Crystal & Symmetry & Case & experiment & Theory & Remark & Ionization energy [eV] \\
\hline
Al5As3Sb2 & Imm2 & (100) surface, 8.3 Å film & - & HSE06 & - & 5.6 \\
yttrium orthochromite(001) & Pnma & 10.4 Å thick film & - & PBEsol & not the ground state & 3.8 \\
ordered Cs0.5K0.5C(010) & Pnma & 8.8 Å thick film & - & PBEsol & - & 3.4 \\
CuSnBiSe3 & P21/m & (010) surface, 8.1 Å film & - & HSE06 & - & 5.5 \\
4H-silver monoiodide & P6_3mc & sheet, 4 ML & - & HSE06+D3 & - & 6.4 \\
Rb2NaRhCl6(10-10) & P-3m1 & 12.0 Å thick film & - & HSE06 & - & 6.5 \\
ZnTe & R-3m & sheet, 2 layers & ZnTe (F-43m): ionisation energy = 5.79 eV & HSE06+D3 & - & 5.6 \\
ZrSnS2Se2 & Cm & sheet, 2 ML & - & r2SCAN+D3(BJ) & doubtful & 6.4 \\
K4CdBi2(11-20) & R-3m & 15.2 Å thick film & - & HSE06 & - & 3.3 \\
PtTeCl2 & - & neutral Te-on-Pt antisite defect (TePt) in a sheet, cell size N_atoms = 32 & - & SOGGA & - & 6.6 \\
Sc2Te3 & C2/m & (010) surface, 6.1 Å film & - & r2SCAN+SOC & - & 5.0 \\
CuIn2Se3Cl(010) & Cm & 10.2 Å thick film & - & r2SCAN+D3(BJ)-ATM & - & 5.5 \\
NaGeBiTe3 & P3m1 & (11-20) surface, 4.3 Å film & - & PBEsol & - & 4.6 \\
CaMgGe(001) & Pnma & 4.1 Å thick film & - & PBEsol & - & 2.7 \\
RbBi2Br7 & P-1 & (100) surface, 14.7 Å film & - & vdW-DF3-opt1 & - & 6.7 \\
CsHO(100) & Pnma & 4.4 Å thick film & - & PBEsol & - & 3.6 \\